First-principles data

1. orthorhombic ScCuOSe [Pmm2]: optB88-vdW (remark: doubtful: the gap is so narrow that the bands may be inverted) electron effective mass 0.47 m_e